Computed values

gaseous ZrHF3, name: trifluorohydridozirconium | B2GP-PLYP-D3(BJ)//ωB97X-D3(BJ) (remark: not checked against measurements) | vertical ionization energy: 11.61 eV | adiabatic ionization energy: 10.67 eV | adiabatic electron affinity: 0.50 eV | anion vertical detachment energy: 1.43 eV
gaseous AsClBr, name: bromochloroarsenic | CCSD(T)//ωB97X-D3(BJ) (remark: not checked against measurements) | vertical ionization energy: 8.57 eV | adiabatic ionization energy: 8.49 eV | vertical electron affinity: 1.64 eV
gaseous AuCl(PH3), name: chloro(phosphine)gold | CCSD(T)//ωB97X-D3(BJ) (remark: not checked against measurements) | vertical ionization energy: 9.63 eV | adiabatic ionization energy: 9.54 eV | vertical electron affinity: 0.36 eV
gaseous LaBr, name: lanthanum monobromide | CCSD(T)//ωB97X-D3(BJ) (remark: a ground state's spin is unsure; not a one-electron transition, so may not be a spectrum's first strong band) | vertical ionization energy: 5.75 eV